Q: What does PBEsol give for the Au-Sn compound Au3Sn (Fm-3m)?
A: The near-Fermi-level density of states (DOS, window half-width ≈ 0.2 eV) is 0.218 states/eV per atom.

Q: What does revPBE give for the Ti-Ta-Ru compound TiTaRu2 (Fm-3m) (remark: doubtful)?
A: The near-Fermi-level density of states (DOS, window half-width ≈ 0.2 eV) is 0.869 states/eV per atom.

Q: What does PBE give for an isolated sheet of ordered Hf0.5Ti0.5SeTe (isotropic in-plane strain of -1%)?
A: The near-Fermi-level density of states (DOS, window half-width ≈ 0.2 eV) is 0.324 states/eV per atom, the strain energy is 1.675 meV/atom and the mean in-plane 2D stress (positive = tensile) is -0.632 N/m.

Q: What does PBE give for the Ti-V-Mn-Fe compound TiVMnFe (P4mm) (remark: doubtful)?
A: The near-Fermi-level density of states (DOS, window half-width ≈ 0.2 eV) is 0.279 states/eV per atom.

Task: estimate the PBE result for LuBiTi2O6 (P4/mmm).
Answer: near-Fermi-level density of states (DOS, window half-width ≈ 0.2 eV) 0.596 states/eV per atom

Q: What does LDA give for MoRu2Ir2Al4 (P3m1) (+3% uniaxial strain along [0001])?
A: The near-Fermi-level density of states (DOS, window half-width ≈ 0.2 eV) is 0.688 states/eV per atom, the strain energy is 4.430 meV/atom and the longitudinal stress in uniaxial tension (+) or compression (−) is 3.028 GPa.

Q: What does PBEsol give for MoTaSe2Te2 (P3m1)?
A: The near-Fermi-level density of states (DOS, window half-width ≈ 0.2 eV) is 0.527 states/eV per atom.

Task: estimate the LDA result for PdPt2NiSi4 (palladium platinum nickel silicide) (Pm) (at the lattice parameters of CoPt2NiSi4).
Answer: near-Fermi-level density of states (DOS, window half-width ≈ 0.2 eV) 0.280 states/eV per atom

Q: What does PBE give for the Sr-Hg compound SrHg (Pm-3m)?
A: The near-Fermi-level density of states (DOS, window half-width ≈ 0.2 eV) is 0.658 states/eV per atom, the average Fermi velocity is 6.136 10⁵ m/s, the G_Hill is 15.15 GPa, the Young's modulus E in the Hill approximation is 38.44 GPa, the elastic stiffness c11 is 44.20 GPa and the elastic stiffness c12 is 19.48 GPa.

Task: estimate the r2SCAN result for ordered Hf0.5Zr0.5C (R-3m).
Answer: near-Fermi-level density of states (DOS, window half-width ≈ 0.2 eV) 0.125 states/eV per atom

Task: estimate the PBE result for ordered Ta0.75Nb0.25C (Cmmm) (-3% uniaxial strain parallel to [010]).
Answer: near-Fermi-level density of states (DOS, window half-width ≈ 0.2 eV) 0.330 states/eV per atom, strain energy 24.68 meV/atom and longitudinal stress in uniaxial tension (+) or compression (−) -24.75 GPa

Q: What does r2SCAN give for an isolated sheet of TaSnS4 (tantalum tin sulfide)?
A: The near-Fermi-level density of states (DOS, window half-width ≈ 0.2 eV) is 0.406 states/eV per atom.